First-principles data

LDA predicts that GaInS$_{2}$Se (Cmc2$_{1}$) (-1.5% uniaxial strain along [010]) (remark: without LO-TO splitting) has an ω$_{max}$(Γ) of 384 1/cm.
r2SCAN predicts that KCs$_{3}$H$_{4}$O$_{4}$ (P1) has a G$_{H}$ of 10.61 GPa, an aggregate Young's modulus Y (VRH) of 27.29 GPa, a highest Gamma-point phonon wavenumber of the calculated cell of 3651 1/cm, a mixing energy relative to CsHO and KHO in the Cmc21 structure of 16.18 meV per atom, a Poisson's ratio (Hill) of 0.286 and a polycrystalline longitudinal sound velocity of 2.986 km/s.
HSE06 gives In$_{4}$Sr$_{2}$BaO$_{9}$ (R32) a computed bandgap energy of 3.04 eV.
sX-LDA gives HgSbP (P3m1) a near-Fermi-level density of states (DOS, window half-width ≈ 0.2 eV) of 0.167 states/eV per atom and an avg. Fermi velocity v$_{F}$ of 5.767 10⁵ m/s.
r2SCAN predicts that Ag$_{2}$MgGeS$_{4}$ (P$\bar{4}$2m) has an effective mass of electrons of 0.31 mₑ.
r2SCAN+rVV10 predicts that Y$_{2}$MgSe$_{4}$ (R$\bar{3}$m) (remark: doubtful: it includes the strain energy of another functional's geometry) has a formation enthalpy of -1.65 eV atom⁻¹.
HSE12s gives SnSrCs$_{2}$Te$_{4}$ (I$\bar{4}$2m) (on the lattice of Rb2SrSnTe4) a computed bandgap energy of 1.92 eV.
rVV10 predicts that Sn$_{3}$TeSe$_{5}$ (P3m1) has a formation enthalpy of -0.25 eV atom⁻¹.
optB86b-vdW predicts that InAgAuPd (I$\bar{4}$m2) (-1.2% biaxial strain in the (100) plane) has a near-Fermi-level density of states (DOS, window half-width ≈ 0.2 eV) of 0.372 states/eV per atom and an avg. Fermi velocity v$_{F}$ of 9.739 10⁵ m/s.
PBEsol gives RhCoScSi$_{2}$ (I$\bar{4}$m2) a C$_{33}$ of 308.9 GPa, a C$_{44}$ of 84.68 GPa, a Poisson's ratio (Hill) of 0.282, a polycrystalline longitudinal sound velocity of 6.903 km/s, a polycrystalline transverse sound velocity of 3.802 km/s and a Debye characteristic temperature from elastic data of 520.1 K.
optB88-vdW+SOC predicts that Mn$_{2}$As (dimanganese arsenide) (P4/nmm) has a near-Fermi-level density of states (DOS, window half-width ≈ 0.2 eV) of 1.029 states/eV per atom, a largest on-site spin moment of 3.393 μ_B and a largest orbital moment magnitude on any atom of 0.022 μ_B. In experiments on Mn2As (P4/nmm), the ordered moment is 3.5 μB (tetragonal, for Mn, 290 K, Mn II site).
HISS gives Mo$_{4}$Nb$_{3}$Ta (Pmmm) (remark: doubtful) a near-Fermi-level density of states (DOS, window half-width ≈ 0.2 eV) of 0.527 states/eV per atom.